[r2SCAN+rVV10] amorphous Ta2O5, reaction Ta-O + HCl → Ta-Cl + H-O of one molecule with one Ta-O bond, at one 1.89 Å bond picked for a low transition state, with the attacked Ta bonded to 5 O, and the leaving O to 2 Ta at an angle of 160° to the bond, in the product (remark: a learned potential made the glass; the attacked bond doesn't fully break): separation between the Ta under attack and the departing O = 2.07 angstrom, Ta–Cl_mol distance at the attacked Ta = 2.40 angstrom, d(Cl_molecule–H_transferred) = 3.78 angstrom, interatomic distance between the departing O and the migrating H = 0.98 angstrom